dwornikite (NiSO₄·H₂O)
functional: r2SCAN+U
mean net atomic charge of Ni from Bader analysis: 1.44 e
mean net atomic charge of H from Bader analysis: 0.66 e
mean net atomic charge of S from Bader analysis: 4.10 e
mean net atomic charge of O from Bader analysis: -1.37 e

rhombohedral Bi₂S₃ [R3̄m, rhombohedral]
functional: r2SCAN+rVV10
mean net atomic charge of Bi from Bader analysis: 1.32 e
mean net atomic charge of S from Bader analysis: -0.88 e

CaNbO2N [P21/c]
functional: r²SCAN
mean net atomic charge of Ca from Bader analysis: 1.57 e
mean net atomic charge of Nb from Bader analysis: 2.70 e
mean net atomic charge of O from Bader analysis: -1.33 e
mean net atomic charge of N from Bader analysis: -1.61 e

BaSn3Ge [Cm]
functional: r²SCAN
mean net atomic charge of Ba from Bader analysis: 1.29 e
mean net atomic charge of Sn from Bader analysis: -0.26 e
mean net atomic charge of Ge from Bader analysis: -0.52 e

orthorhombic FeRh₆Zn₅ [Immm, orthorhombic]
functional: r²SCAN
mean net atomic charge of Fe from Bader analysis: 0.77 e
mean net atomic charge of Rh from Bader analysis: -0.50 e
mean net atomic charge of Zn from Bader analysis: 0.45 e

tetragonal Y₄RuIr₃ [I4/mmm, tetragonal]
functional: r²SCAN
mean net atomic charge of Y from Bader analysis: 1.65 e
mean net atomic charge of Ru from Bader analysis: -1.29 e
mean net atomic charge of Ir from Bader analysis: -1.77 e

monoclinic Ca₂Pt₂In₃Sn [Cm, monoclinic]
functional: r²SCAN
mean net atomic charge of Ca from Bader analysis: 1.40 e
mean net atomic charge of Pt from Bader analysis: -1.58 e
mean net atomic charge of In from Bader analysis: 0.12 e
mean net atomic charge of Sn from Bader analysis: 0.00 e

monoclinic BaSb₂Se₄ [Cc, monoclinic]
functional: r2SCAN+rVV10
mean net atomic charge of Ba from Bader analysis: 1.47 e
mean net atomic charge of Sb from Bader analysis: 1.01 e
mean net atomic charge of Se from Bader analysis: -0.87 e